crystal & symmetry & case & theory & remark & isotropic component of the ¹⁷⁷Hf hyperfine tensor [MHz] & dipolar ¹⁷⁷Hf hyperfine coupling constant T (A∥ = a_iso + 2T) [MHz] \\
\hline
monoclinic HfO2 & P21/c & S on O's site next to interstitial H, charge 0, spin 1/2, on the O site with 3 Hf at a mean 2.08 Å, about C1 symmetry, nucleus: Hf with 6 O at 2.05 to 2.26 Å, 1 H at 2.36 Å and 1 S at 2.57 Å, 2.36 Å from the atom with the most spin & r2SCAN on HSE06 geometries & this charge is never the stable one; the isotropic part lacks core polarization & -8.75 & -0.68 \\